DFT results

compound  case  functional  remark  result
the intermediate in the aqueous oxidation of the Si-Si bond of SiH2(OH)-SiH2BH3⁻ (a cluster model of boron-doped silicon) by peracetic acid  3 further explicit waters, etchant at 1 mol/L, multistep oxidation; at this point: adduct  ωB97M-V/SMD//B3LYP-D4  -  WBI of the Si–Si bond to the leaving group 0.95; IAO net charge q(Si) of the central atom 0.75 e; IAO partial charge of the leaving silicon atom 0.33 e
amorphous Ga2O3  O atom (bonded to 3 Ga; 2.72 Å from the defect) at interstitial H (charge +1; as a hydroxyl; nearest metals Ga at 2.5 Å, Ga at 2.6 Å, Ga at 2.6 Å, Ga at 3.2 Å and Ga at 3.3 Å)  HSE06 on r2SCAN geometries  such values missed their lab check; a learned potential made the glass  oxygen-17 quadrupolar coupling C_Q 4.87 MHz
the reaction CCHO* + O* → CCO* + OH* on Ir(211)  -  harmonic transition-state theory on optB88-vdW//rev-vdW-DF2  the same calculation in rev-vdW-DF2 missed its lab check on barriers  log10 of the forward rate constant in s⁻¹ at 200 °C, per site at unit coverages -1.8; log10 of the forward rate constant in s⁻¹ at 300 °C, per site at unit coverages 0.9; log10 of the forward rate constant in s⁻¹ at 400 °C, per site at unit coverages 2.8; log10 k_b (s⁻¹ per site, unit coverages) at 300 °C 1.0
amorphous Ga-Zn oxide (Ga:Zn = 1:2)  Zn atom (neighbours O at 1.91, 1.92, 1.98 and 2.31 Å; nearest metal Ga at 2.78 Å; 2.52 Å from the defect) at an O vacancy (charge +2; the missing O was bonded to 1 Ga and 2 Zn; nearest metals Zn at 2.5 Å, Zn at 2.5 Å, Ga at 2.9 Å, Ga at 3.1 Å and Ga at 3.4 Å)  r2SCAN ΔSCF  not checked against measurements; a learned potential made the glass; includes a lasting rearrangement of the glass; without the cell's charged background, about 0.2 eV higher per unit of positive charge  Zn 2p binding energy relative to the average for zinc in the defect-free film 0.54 eV